First-principles data

compound	system	method	Au partial atomic charge (IAO) [e]	intrinsic atomic orbital charge on the ethylenediaminetetraacetate ligand [e]	IAO charge on the hydroxide ligand [e]	max q_IAO(H) [e]
[Au(C10H13N2O8)(OH)]⁻ in aqueous solution	distorted square pyramidal, singlet, ligand bound by 2 amine N and 2 carboxyl O, protonated at carboxyl O; ligand, in any protonation state: ethylenediaminetetraacetate	ωB97M-V/SMD//B3LYP-D4 with no outer waters	1.44	-1.98	-0.46	0.405